Computed values

compound  system  method  remark  result
TiN(100) (clean surface)  reaction Ru(cymene)(chd) → Ru(chd)* + cymene* (Ru(cymene)(chd) = (1,3-cyclohexadiene)(p-cymene)ruthenium) at a full inhibitor layer of bis(dimethylamino)dimethylsilane (bound by SiMe2(NMe2)2 → SiC4H12N* + C2H6N*; 1.1 per nm²), 1.78 nm² supercell, gas pressure 10 Pa  transition-state theory on optB88-vdW//r2SCAN+rVV10  not checked against measurements; from a constrained structure, not a true saddle; its electronic state is in doubt; with estimated vibrations  log10 of the first-order rate constant for reaction of the adsorbed species, in s⁻¹, at 250 °C -35.7
amorphous HfO2 with 6.7 OH per 100 Å² of surface  reaction Hf(NEtMe)4 → HfC12H32N4(H)* (in which the surface's O-H bond parts, with what it took from the surface in brackets; Hf(NEtMe)4 = tetrakis(ethylmethylamido)hafnium) at a full inhibitor layer of ethanol (bound by EtOH + OH* → C2H5O* + H2O; 5.9 per nm²), less one molecule per cell,, supercell area of 1.19 nm²  r2SCAN+rVV10  not checked against measurements; a product has no bond to the surface, and might desorb; one patch of a glass that a learned potential made  adsorbed-product state energy with respect to the isolated reactants -0.40 eV
amorphous SiO2 with 4.1 OH per 100 Å² of surface  Mo(CO)6 adsorbed on a full inhibitor layer of octylphosphonic acid (bound by OctPO3H2 + OH* → PC8H18O3* + H2O; 4.1 per nm²), supercell area of 1.45 nm²  transition-state theory on HSE06-D3(BJ)//r2SCAN+rVV10  not checked against measurements; one patch of a glass that a learned potential made; the slab has a lower form; with estimated vibrations  Arrhenius E_a for molecular desorption at 250 °C 0.41 eV; log10 k_des (k_des in s⁻¹) for desorption of the intact molecule at 150 °C 11.5; log10 k_des (k_des in s⁻¹) for desorption of the intact molecule at 250 °C 12.5; log10 k_des (k_des in s⁻¹) for desorption of the intact molecule at 350 °C 13.1
Ru (0001), bare  reaction Ru(tmm)(CO)3 → Ru(tmm)(CO)2* + CO* (Ru(tmm)(CO)3 = tricarbonyl(trimethylenemethane)ruthenium) at a full inhibitor layer of benzenethiol (bound by PhSH → C6H5S* + ½ H2; 1.9 per nm²), supercell area of 1.57 nm²  r2SCAN+rVV10  the inhibitors move aside, over an unknown barrier  shorter of the two Ru-C distances involved in the reaction at the transition state 2.20 Å; d_long(Ru-C) of the reacting pairs at the TS 2.75 Å; reacting Ru-Ru distance at the TS 2.65 Å
W (110), bare  reaction C4H11Si* → C4H9* + H2Si* at a full inhibitor layer of butylsilane (bound by SiH3(nBu) → SiC4H11* + ½ H2; 4.7 per nm²), supercell area of 1.48 nm²  RPBE//r2SCAN+rVV10  r2SCAN+rVV10 missed its lab check on layers' densities and losses; the products may lie far above their lowest places  ΔE_rxn to the adsorbed products 2.06 eV
Cu (111), bare  bis(ethylcyclopentadienyl)ruthenium adsorbed on a full inhibitor layer of butyltrihydroxysilane (bound by Si(nBu)(OH)3 → SiC4H11O3* + ½ H2; 5.4 per nm²), supercell area of 1.48 nm²  r2SCAN+rVV10  the reference layer relaxed to a lower form  shortest distance from the molecule's Ru to an inhibitor's H 3.11 Å; Δz of the precursor's Ru from the undisturbed layer's top heavy atom, positive above it 3.2 Å; Bader charge of the adsorbate 0.02 e